Within r²SCAN+rVV10, EuMg₅Bi₂Sb₂ in P-3m1, trigonal is found to have a centroid of the occupied Bi 6p PDOS (EF = 0) of -2.76 eV, a Sb 5s PDOS per atom integrated over occupied states of 1.6, a centroid of the occupied Sb 5s PDOS (EF = 0) of -9.78 eV, a Sb 5p PDOS per atom integrated over occupied states of 4.5 and a centroid of the occupied Sb 5p PDOS (EF = 0) of -2.84 eV.
Within r²SCAN+rVV10, In₁₀IrS₁₀ in Pbam, orthorhombic is found to have a centroid of the occupied S 3p PDOS (EF = 0) of -3.03 eV.
Ni3SnSe4 in C2 was studied in r²SCAN, where its centroid of the occupied Se 4p PDOS (EF = 0) equals -4.29 eV.
Within r²SCAN, ordered Hf₀.₅Ti₀.₅As in P-3m1, trigonal is found to have a centroid of the occupied As 4p PDOS (EF = 0) of -3.79 eV.
Within r²SCAN+rVV10, La₆AsP₂Se₃ in C2/m, monoclinic is found to have a centroid of the occupied As 4p PDOS (EF = 0) of -2.54 eV, a P 3p PDOS per atom integrated over occupied states of 3.8, a centroid of the occupied P 3p PDOS (EF = 0) of -2.64 eV, a Se 4p PDOS per atom integrated over occupied states of 4.5 and a centroid of the occupied Se 4p PDOS (EF = 0) of -4.14 eV.
Chevrel-phase CeMo₆Se₈ in R-3, rhombohedral was studied in r²SCAN, where its centroid of the occupied Se 4p PDOS (EF = 0) equals -3.53 eV.
AgHf₄Te₈ in F-43m, cubic was studied in r²SCAN+rVV10, where its centroid of the occupied Te 5p PDOS (EF = 0) equals -3.34 eV.
Ag₃In₂SbSe₆ in P-3m1, trigonal was studied in r²SCAN, where its centroid of the occupied Sb 5s PDOS (EF = 0) equals -8.63 eV, its Sb 5p PDOS per atom integrated over occupied states equals 2.5, its Se 4p PDOS per atom integrated over occupied states equals 4.6 and its centroid of the occupied Se 4p PDOS (EF = 0) equals -3.01 eV.